Computed values

According to SevenNet-l3i5 (machine-learned potential), Ba2Zn6In in P-3m1 has a single-crystal elastic constant C44 of 15.38 GPa, a highest zone-center phonon frequency of the computed cell of 129.9 1/cm, a Poisson's ratio (Hill) of 0.388, a longitudinal acoustic velocity (polycrystalline average) of 2.812 km s⁻¹, a polycrystalline transverse sound velocity of 1.203 km s⁻¹ and a Debye temperature Θ_D from the average sound velocity of 140.1 K.
At the MACE-MPA-0 (machine-learned potential) level, BaIn6Al2 in P4/mmm (remark: doubtful: it relaxed to a cell whose proportions differ from the given one's by over 8%) shows a single-crystal elastic constant C44 of 1.29 GPa, a highest zone-center phonon frequency of the computed cell of 277.3 1/cm and a Poisson's ratio (Hill) of 0.438.